{"formula": "Ba4YFe3O12", "sg": "P-1", "xc": "r²SCAN+U", "number of 2p electrons per oxygen atom in filled states": 5.1, "DOS-weighted average of E − E_VBM over occupied O 2p states [eV]": -2.63}
{"formula": "Au2In3PtSc2Y", "sg": "Amm2", "xc": "r2SCAN meta-GGA", "number of 5d electrons per gold atom in filled states": 9.5, "band center ε_5d − E_F of occupied Au states [eV]": -5.19, "number of 5s electrons per indium atom in filled states": 1.2, "band center ε_5s − E_F of occupied In states [eV]": -6.05, "number of 5p electrons per indium atom in filled states": 2.5, "band center ε_5p − E_F of occupied In states [eV]": -2.83}
{"formula": "Ge64O", "sg": "P-43m", "xc": "r2SCAN meta-GGA", "number of 4s electrons per germanium atom in filled states": 1.3, "band center ε_4s − E_F of occupied Ge states [eV]": -8.95, "number of 4p electrons per germanium atom in filled states": 2.6, "band center ε_4p − E_F of occupied Ge states [eV]": -3.46, "number of 2p electrons per oxygen atom in filled states": 4.9, "band center ε_2p − E_F of occupied O states [eV]": -3.60}
{"formula": "Co3Ge5Pr2", "sg": "Ibam", "xc": "r2SCAN meta-GGA", "number of 4p electrons per germanium atom in filled states": 2.8, "band center ε_4p − E_F of occupied Ge states [eV]": -3.26}